Simulation summary

1. Nb1 S3 Se1 W1 (P3m1, trigonal), point defect Wᵢ×, biaxial ε∥ = +2% on (0001), 24 atoms/cell: PBE+D3(BJ) (remark: doubtful: the cells may differ in a second way, such as a distortion that only some of them made, so their differences needn't come from the stated change) electronic density of states near the Fermi level (within about 0.4 eV) 0.365 states/eV per atom
2. Cu2 F1 N1 (P4̄m2, tetragonal): r2SCAN meta-GGA electronic density of states near the Fermi level (within about 0.4 eV) 0.341 states/eV per atom
3. C3 Ge1 Si4 (P4̄3m, cubic), point defect V_Ge×, 64-atom simulation cell: r2SCAN meta-GGA (remark: doubtful: the average over energy may be far from the value at the Fermi level itself, and can even change the other way) electronic density of states near the Fermi level (within about 0.4 eV) 0.043 states/eV per atom
4. Co1 Ni4 Si10 (Immm, orthorhombic), point defect Zn_Ni (site 2 of 2), substituted fraction x = 1/8: r2SCAN meta-GGA electronic density of states near the Fermi level (within about 0.4 eV) 0.251 states/eV per atom
5. Ag1 Cu2 Sn1 (Pmm2, orthorhombic), point defect Zn_Sn (site 2 of 2), 25% Zn-doped: revPBE electronic density of states near the Fermi level (within about 0.4 eV) 0.282 states/eV per atom
6. Cu1 O2 Zn1 (P4̄m2, tetragonal): r2SCAN meta-GGA electronic density of states near the Fermi level (within about 0.4 eV) 0.475 states/eV per atom, spin polarisation near the Fermi level -82.25 %, largest local magnetic moment (spin contribution) 0.616 μ_B
7. cubic copper diselenide, point defect Ni_Cu, substituted fraction x = 1/8: r2SCAN meta-GGA electronic density of states near the Fermi level (within about 0.4 eV) 0.537 states/eV per atom
8. In2PSb (R3m), Sn substituting for In (next to 1 P and 3 Sb), 7.14% Sn: DFT (PBEsol) electronic density of states near the Fermi level (within about 0.4 eV) 0.120 states/eV per atom
9. AgInTe₂ (silver indium telluride) (R3m, rhombohedral), point defect Ag_In×, 28-atom simulation cell: DFT (PBEsol) (remark: doubtful) electronic density of states near the Fermi level (within about 0.4 eV) 0.263 states/eV per atom
10. Si7C (Amm2), Mg substituting for Si (site 5 of 5), 1 in 28: DFT-LDA electronic density of states near the Fermi level (within about 0.4 eV) 0.146 states/eV per atom
11. PbGe (F-43m): DFT (PBE) electronic density of states near the Fermi level (within about 0.4 eV) 0.182 states/eV per atom
12. Hf3 N4 Nb1 (Pm3̄m, cubic), point defect Se_N (next to 4 Hf and 2 Nb), 6.25% Se-doped: LAK electronic density of states near the Fermi level (within about 0.4 eV) 0.334 states/eV per atom